r²SCAN+rVV10 gives the reaction O-[C3H9Si]* + MoO2Cl2 → O-MoOCl2(O[C3H9Si])* at a full inhibitor layer of (dimethylamino)trimethylsilane (bound by SiMe3(NMe2) + H* → SiC3H9* + C2H7N; 2.5 per nm²) on α-cristobalite SiO2(101) with 4.9 single silanols per nm² (1.63 nm² cell) a Bader net atomic charge of the reacting Si at the saddle point of 2.95 e and a Bader net atomic charge of the reacting Mo at the saddle point of 2.55 e.
r²SCAN+rVV10 gives the etch step (*N)3Si(NH2) + HF(g) → (*N)3SiF + NH3(g) (HF replacing NH2) on (10-10) face of beta-Si3N4 carrying 4.5 NH2 and 4.5 NH groups per square nanometer (1.32 nm² cell) (remark: the saddle covers only a later part of the step; charges from the smooth valence density) a partial charge (Bader) on the reacting silicon at the transition state of 3.09 e, a partial charge (Bader) on the reacting nitrogen at the transition state of -1.51 e, a partial charge (Bader) on the reacting fluorine at the transition state of -0.88 e and a partial charge (Bader) on the reacting hydrogen at the transition state of 0.49 e.